## PrTeCl (space group P4/nmm), Se substituting for Cl, 12.5% Se
DFT-HSE06 results
calculated widest gap near the Fermi level: 0.906 eV
calculated gap between filled and empty levels: 0.000 eV

## Na2Nb2SSe3 (space group P3m1, trigonal), neutral V_Se (site 3 of 3), periodic cell with 32 atoms
HSE12 results
calculated widest gap near the Fermi level: 0.982 eV
calculated gap between filled and empty levels: 0.982 eV

## SbTi3(111) surface (space group Pm-3m, cubic), 7.1 Å thick film
DFT (LDA) results
remark: doubtful: it includes the strain energy of another functional's geometry
surface energy: 1.57 J/m²

## NaAgIn2Te4 (space group I-4)
DFT-HSE06 results
calculated widest gap near the Fermi level: 1.466 eV
calculated gap between filled and empty levels: 1.466 eV

## In6GaTe4Se3 (space group Cm), P substituting for Se (site 3 of 3), 1 in 9
DFT-HSE06 results
density of states within about 0.4 eV of the Fermi level: 0.290 states/eV per atom

## HgP2(001) surface (space group P4_32_12, tetragonal), 9.8 Å thick film
DFT-HSE06 results
calculated smallest direct gap: 2.058 eV

## Ir4Mo3Ni2W3 (space group Imm2, orthorhombic)
r²SCAN+rVV10 results
remark: doubtful: it includes the strain energy of another functional's geometry
formation energy: -0.02 eV per atom

## HfZr3Ti2S4Se8 (space group P1)
MACE-MPA-0 (machine-learned potential) results
remark: doubtful: it includes the strain energy of another functional's geometry
energy of mixing from Hf2TiS2Se4 and Zr2TiS2Se4 in the C2/m structure: -0.564 meV/atom

## hafnium trisulfide (space group P2_1/m, monoclinic), Bi_Hf, 1 out of 8
LAK results
net spin moment of the cell: 1 μB
largest spin moment on one atom: 0.128 μB

## S6Se2Sn3Ta (space group Pm, monoclinic), sheet, 2-layer
HSE06+D3(BJ) results
calculated band gap: 0.00 eV

## AuIn8Y2 (space group Cmmm, orthorhombic)
DFT-r2SCAN results
density of states within about 0.4 eV of the Fermi level: 0.389 states/eV per atom

## Ge11Sn (space group C222, orthorhombic), neutral V_Ge (site 4 of 5), 24-site supercell, μ_Sn at the Sn-rich limit
DFT (LDA) results
formation energy: 2.36 eV

## Rb2TeBr4I2 (space group I4/m), (101) surface, 12.7 Å film
DFT-PBEsol results
electron affinity: 4.10 eV

## CoNi2Pt (space group P4/mmm, tetragonal), neutral Ni_Pt, periodic cell with 32 atoms
PBEsol+DMFT results
largest lasting moment of a d shell in the paramagnet: 1.555 μB
largest instantaneous moment of a d shell: 1.873 μB

## GdTe6Tl9 (space group I4/m, tetragonal)
DFT-r2SCAN results
calculated widest gap near the Fermi level: 0.802 eV
calculated gap between filled and empty levels: 0.802 eV

## GeSi2Ti6 (space group P31m, trigonal)
DFT-HSE06 results
density of states within about 0.4 eV of the Fermi level: 0.436 states/eV per atom